Compound; Space group; Theory; Optical birefringence; Refractive index
ScPS4; P-1; r²SCAN, of the electrons alone; 0.465; 2.331